Computed values

We ran DFT (PBEsol) on RuIrGaAl (space group #99) (remark: without LO-TO splitting) and found that its highest-frequency Γ mode without LO–TO splitting is 363 cm^-1.
When FeCu₄Al₅ (space group #123) is calculated with DFT (PBEsol) (remark: without LO-TO splitting), the highest-frequency Γ mode without LO–TO splitting is 425 cm^-1.
When IrCuAl₄ (space group #97) is calculated with PET-OMat-S (machine-learned potential) (remark: without LO-TO splitting), the highest-frequency Γ mode without LO–TO splitting is 329 cm^-1.
When Sc4InN5 (space group C2/m) is calculated with PET-MAD-S 1.6 (machine-learned potential) (remark: without LO-TO splitting), the highest-frequency Γ mode without LO–TO splitting is 599 cm^-1.
We ran DFT (PBE) on ZrTiSi₂ (space group #26) (remark: without LO-TO splitting) and found that its highest-frequency Γ mode without LO–TO splitting is 422 cm^-1.
When BiSbSe₃ (space group #160) is calculated with PET-MAD-S 1.6+D3(BJ) (machine-learned potential) (remark: without LO-TO splitting), the highest-frequency Γ mode without LO–TO splitting is 203 cm^-1.
When TiSnS4 (space group Imma) is calculated with PET-OMat-S (machine-learned potential) (remark: without LO-TO splitting), the highest-frequency Γ mode without LO–TO splitting is 336 cm^-1.
When PtPdSi2 (space group Pmc21) is calculated with DFT (PBE) (remark: without LO-TO splitting), the highest-frequency Γ mode without LO–TO splitting is 378 cm^-1.
When AuCuSn₈ (space group #21) is calculated with DFT (PBEsol) (remark: without LO-TO splitting), the highest-frequency Γ mode without LO–TO splitting is 156 cm^-1.
We ran DFT (PBEsol) on FeCoNi (space group #156) (remark: without LO-TO splitting) and found that its highest-frequency Γ mode without LO–TO splitting is 285 cm^-1.
When ScInN₂ (space group #59) is calculated with PET-MAD-S 1.6 (machine-learned potential) (remark: without LO-TO splitting), the highest-frequency Γ mode without LO–TO splitting is 594 cm^-1.
When Li4AgCl5 (space group I4/mmm) is calculated with DFT (PBE) (remark: without LO-TO splitting), the highest-frequency Γ mode without LO–TO splitting is 341 cm^-1.
We ran DFT (PBE) on CdSnO₃ (space group #12) (remark: without LO-TO splitting) and found that its highest-frequency Γ mode without LO–TO splitting is 626 cm^-1.
We ran SevenNet-l3i5 (machine-learned potential) on Ni₃In₂Bi₂ (space group #12) (remark: without LO-TO splitting) and found that its highest-frequency Γ mode without LO–TO splitting is 195 cm^-1.
We ran DFT (PBEsol) on GaAlSb2 (space group Pmc21) (remark: without LO-TO splitting) and found that its highest-frequency Γ mode without LO–TO splitting is 318 cm^-1.
When Ta3Nb (space group Cmmm) is calculated with DFT (PBE) (remark: without LO-TO splitting), the highest-frequency Γ mode without LO–TO splitting is 157 cm^-1.
We ran rev-vdW-DF2 on ZrSnS₄ (space group #10) (remark: without LO-TO splitting) and found that its highest-frequency Γ mode without LO–TO splitting is 320 cm^-1.
When AgCu3O2 (space group Cmce) is calculated with DFT-LDA (remark: without LO-TO splitting), the highest-frequency Γ mode without LO–TO splitting is 691 cm^-1.
We ran DFT (PBEsol) on SnGe₂SeTe₂ (space group #8) (remark: without LO-TO splitting) and found that its highest-frequency Γ mode without LO–TO splitting is 170 cm^-1.
We ran DFT (PBEsol) on TiVMnFe (space group #99) (remark: without LO-TO splitting) and found that its highest-frequency Γ mode without LO–TO splitting is 391 cm^-1.
When MoCrC₂ (space group #164) is calculated with DFT (PBEsol) (remark: without LO-TO splitting), the highest-frequency Γ mode without LO–TO splitting is 732 cm^-1.
We ran DFT-LDA on Na₃Pb₂ (space group #12) (remark: without LO-TO splitting) and found that its highest-frequency Γ mode without LO–TO splitting is 166 cm^-1.
We ran MACE-MPA-0 (machine-learned potential) on Ni₃Ga₂Sb₂ (space group #12) (remark: without LO-TO splitting) and found that its highest-frequency Γ mode without LO–TO splitting is 214 cm^-1.
When Ru₂GeSi (space group #4) is calculated with PET-OMAD-S (machine-learned potential) (remark: without LO-TO splitting), the highest-frequency Γ mode without LO–TO splitting is 418 cm^-1.